When Y_W in W2B (ditungsten boride) in #140 (site fraction 1/16) is calculated with AM05 (remark: doubtful: it includes the strain energy of another functional's geometry), the substitution energy is 1.9 eV.
When WMoO6 in #6 is calculated with PBEsol, the computed band gap is 1.4 eV.
We ran CHGNet 0.3.0 (machine-learned potential) on the (001) surface plane of CoS2 (cobalt disulfide) in #205 (film thickness 5.4 Å) and found that its surface energy is 0.5 J/m².
When CsICl6 in #166 is calculated with mBEEF (remark: doubtful: it includes the strain energy of another functional's geometry), the formation energy is -0.8 eV per atom.
When Na2ZrGe2O7 in #2 is calculated with LDA, the computed widest gap near the Fermi level is 3.768 eV and the computed gap between filled and empty levels is 3.768 eV.
We ran HSE06 on V_Ge^0 in a sheet of GeTe (germanium telluride) (in the tellurium-rich limit, using a cell of 32 atoms) (remark: doubtful: it includes the strain energy of another functional's geometry) and found that its formation energy is 1.8 eV.
We ran HSE06 on Ca2Ti2SnO8 in #12 and found that its shortest distance between two atoms is 1.886 Å.
We ran HISS on the (11-20) surface of Sr2AuN in R-3m (3.8 Å film) and found that its computed band gap is 1.7 eV.
When the (001) surface of Mo2VO6 in P42/mnm (12.5 Å film) is calculated with HSE06 (remark: doubtful: the cell's symmetry or starting geometry may have kept it from a lower structure), the net magnetic moment is 0.2 μB per atom.
We ran r2SCAN+D3(BJ) on a nanosheet of Hf3ZrS2Se6 in #6 (number of layers: 2) (remark: doubtful) and found that its mean electron effective mass is 0.42 electron masses.
We ran PBEsol on the (001) surface of ZnGeO3 in Pnma (5.0 Å film) and found that its surface energy is 1.2 J/m².
We ran rSCAN on Ta_Zr in ZrTiVN3 in #156 (site fraction 1/4) (remark: doubtful: the cells may differ in a second way, such as a distortion that only some of them made, so their differences needn't come from the stated change) and found that its density of states within about 0.4 eV of the Fermi level is 0.452 states/eV per atom.
When the (110) surface of CaLaInGa in F-43m (5.3 Å film) is calculated with HSE06, the density of states within about 0.2 eV of the Fermi level is 0.777 states/eV per atom.
When Ga substituting for Ge in Mg3Ge2 in P43212 (1 in 16) is calculated with HSE06 (remark: doubtful: it includes the strain energy of another functional's geometry), the substitution energy is -0.1 eV.
When Ge6SiC in R3m is calculated with LAK, the density of states within about 0.4 eV of the Fermi level is 0.057 states/eV per atom.
We ran SevenNet-l3i5 (machine-learned potential) on O_N in α-Zr2N2S (site fraction 1/12) and found that its substitution energy is -2.5 eV.
We ran r2SCAN on K3NbO2S2 in #42 and found that its bulk modulus is 16 GPa.
We ran SevenNet-0 (machine-learned potential) on KB2PO6 in #2 and found that its volume is 11 Å³ per atom.
When NbCo2Al3 in #123 is calculated with r2SCAN, the lattice constant a is 2.839 Å, the lattice constant c is 9.684 Å, the density is 6.206 g/cm³, the mean distance to the nearest neighbour is 2.512 Å and the shortest distance between two atoms is 2.443 Å.
When the (100) surface plane of NbPt2 in #71 (film thickness 5.6 Å) is calculated with HSE06, the work function is 4.7 eV.
We ran PBEsol on a (111) surface slab of Cs2MnBr6 (thickness: approx. 12 Å, indexing: ordered cell) and found that its computed band gap is 0.8 eV.
We ran MACE-MPA-0+D3(BJ) (machine-learned potential) on In2Ga4Te3S3 in #8 and found that its shear modulus (Hill average) is 14.85 GPa, its Young's modulus (Hill average) is 37.63 GPa and its Poisson's ratio (Hill average) is 0.267.
When the (110) surface plane of Y4Ag3Zn in #123 (film thickness 7.5 Å) is calculated with HISS (remark: doubtful: it includes the strain energy of another functional's geometry), the surface energy is 1.1 J/m².
We ran r2SCAN on the (101) surface plane of HfPdZn4 in #123 (film thickness 11.5 Å) and found that its work function is 4.2 eV.
When a neutral Ti vacancy (site 2 of 3) in SrPb2Ti3O9 in Pm (30-atom cell, from the pure elements) is calculated with HSE06 (remark: doubtful: it includes the strain energy of another functional's geometry), the formation energy is 12.5 eV.
When Zr substituting for Hf in ScHfPt4Al2 in P-6m2 (1 in 4) is calculated with MACE-MPA-0 (machine-learned potential), the substitution energy is 0.0 eV.
We ran rVV10 on a nanosheet of ScSbSe2Te in #8 (number of layers: 2) (remark: doubtful: the gap is so narrow that the bands may be inverted) and found that its mean electron effective mass is 0.34 electron masses.
We ran PBEsol on Rb2ZrCl4Br2 in I4/m and found that its bulk modulus is 10 GPa.
We ran PET-OMat-S (machine-learned potential) on Co2Ni3Cu2 in I4mm and found that its shear modulus (Hill average) is 80.57 GPa, its Young's modulus (Hill average) is 210.1 GPa, its elastic constant C11 is 321.6 GPa, its elastic constant C12 is 73.52 GPa, its elastic constant C13 is 143.4 GPa and its elastic constant C33 is 240.4 GPa.
When the (110) surface plane of CaCuBi in #216 (film thickness 4.7 Å) is calculated with PET-MAD-S 1.6 (machine-learned potential), the surface energy is 0.8 J/m².
We ran HSE06 on the (0001) surface of MgMn2F6 in R-3 (10.1 Å film) and found that its surface energy is 0.2 J/m².
When V_C^0 (site 2 of 2) in Hf4Nb2Al3C3 in #15 (24-atom simulation cell) is calculated with PBEsol, the density of states within about 0.4 eV of the Fermi level is 0.510 states/eV per atom.